Calculated properties

- Pt2Au, (0001) slab, ≈14-Å-thick layer, film plane {111} in the underlying cubic frame, outermost Pt exchanged for Pd: r2SCAN+SOC mean density of states in a window of roughly ±0.2 eV centred on EF 0.921 states/eV per atom
- BaCoO2 (P3121), neutral Co vacancy, 36-atom cell: r2SCAN+rVV10 total spin moment per cell 26 Bohr magnetons, largest local spin magnetic moment μ_spin 2.571 Bohr magnetons